Computed values

With r2SCAN on HSE06 geometries, we obtain for an Y-on-Hf substitution paired with a Lu-on-Hf substitution in baddeleyite-type hafnium(IV) oxide (charge -1, spin 1/2, about C1 symmetry, nucleus: O with 1 Hf at 2.10 Å, 1 Lu at 2.24 Å and 1 Y at 2.34 Å, with the most spin) (remark: this charge is never the stable one) an oxygen-17 quadrupole coupling constant (QCC) of -12.8 MHz and a spin density integrated over the atom's Voronoi cell of 0.704 electrons.